Computed values

RhNi4 [I4/m]
functional: GGA-PBEsol
volume: 11.1 Å³ per atom

SrAl2S4 [I422]
functional: HSE
volume: 23.6 Å³ per atom

Pd5ZnBi [P4/mmm]
functional: r²SCAN
volume: 17.1 Å³ per atom

YTiCu2Pd4 [Pmm2]
functional: SevenNet-l3i5 (machine-learned potential)
remark: doubtful: it relaxed to a cell whose proportions differ from the given one's by over 8%
volume: 16.0 Å³ per atom

VSnS4 [Imma]
functional: MACE-MPA-0 (machine-learned potential)
volume: 21.6 Å³ per atom

Ta4Mn6NiAu [P-3m1]
functional: GGA-PBEsol
volume: 13.2 Å³ per atom

NaBaSr3Ta3O12 [R-3m]
functional: r²SCAN+rVV10
volume: 13.5 Å³ per atom

ordered GaP0.4Sb0.6 [R3m]
functional: GGA-PBEsol
volume: 25.1 Å³ per atom

CoNiP [P4/nmm]
functional: PET-OMat-S (machine-learned potential)
volume: 10.9 Å³ per atom

V3W [Cmcm]
functional: PET-OMAD-S (machine-learned potential)
volume: 13.6 Å³ per atom

Sr4Cu4BiSb3 [Imm2]
functional: HSE
volume: 26.7 Å³ per atom

ordered La2Cu3Zn0.5Cd0.5Sn4 [I-42m]
functional: WC
volume: 21.6 Å³ per atom